First-principles data

Within r2SCAN meta-GGA, CoSn [P2_1/m] (on the lattice of AuSn) is found to have a lowest q = 0 optical phonon frequency ν_opt (minus sign if imaginary) of -179.2 1/cm.
Within r2SCAN meta-GGA, AlC2Ta3 MAX phase is found to have a lowest q = 0 optical phonon frequency ν_opt (minus sign if imaginary) of 50.19 1/cm.
Hg2Mg2S5Zn [R3m] (on the lattice of Cd2Hg2ZnS5) was studied in PET-MAD-S 1.6 (machine-learned potential), where its lowest q = 0 optical phonon frequency ν_opt (minus sign if imaginary) equals 24.16 1/cm.
Within PET-MAD-S 1.6 (machine-learned potential), RbBa2O6At [R-3] is found to have a lowest q = 0 optical phonon frequency ν_opt (minus sign if imaginary) of 62.21 1/cm.
cubic titanium trialuminide was studied in SevenNet-0 (machine-learned potential), where its lowest q = 0 optical phonon frequency ν_opt (minus sign if imaginary) equals 177.2 1/cm.
Within HSE06 hybrid DFT, HgPd3 [I4/mmm] (on the lattice of Pd3In) is found to have a lowest q = 0 optical phonon frequency ν_opt (minus sign if imaginary) of 120.0 1/cm.
Within DFT (PBEsol), SSeSnSr [P4/mmm] is found to have a lowest q = 0 optical phonon frequency ν_opt (minus sign if imaginary) of -104.3 1/cm.
Within DFT (PBEsol), Ba3Cu2Mg2P4 [P-3m1] is found to have a lowest q = 0 optical phonon frequency ν_opt (minus sign if imaginary) of 52.41 1/cm.
Within DFT (PBEsol), NbNi8V3 [Immm] is found to have a lowest q = 0 optical phonon frequency ν_opt (minus sign if imaginary) of -72.35 1/cm.
Within rVV10, F4O4P3Sb [P1] is found to have a lowest q = 0 optical phonon frequency ν_opt (minus sign if imaginary) of 28.75 1/cm.
Ba2OTe [P4/nmm] was studied in DFT (PBEsol), where its lowest q = 0 optical phonon frequency ν_opt (minus sign if imaginary) equals 34.51 1/cm, its isotropic average of the lattice thermal conductivity tensor at 300 K equals 2.450 W/(m K), its lattice thermal conductivity κ⊥ (normal to c) at 300 K equals 2.985 W/(m K), its κph ∥ c at 300 K equals 1.381 W/(m K) and its orientation-averaged phonon thermal conductivity at 300 K for isotopically pure material equals 2.472 W/(m K).
Al2InN4Sc [P-4m2] was studied in r2SCAN meta-GGA, where its lowest q = 0 optical phonon frequency ν_opt (minus sign if imaginary) equals 119.6 1/cm, its isotropic average of the lattice thermal conductivity tensor at 300 K equals 65.89 W/(m K), its lattice thermal conductivity κ⊥ (normal to c) at 300 K equals 85.01 W/(m K), its κph ∥ c at 300 K equals 27.64 W/(m K) and its orientation-averaged phonon thermal conductivity at 300 K for isotopically pure material equals 66.13 W/(m K).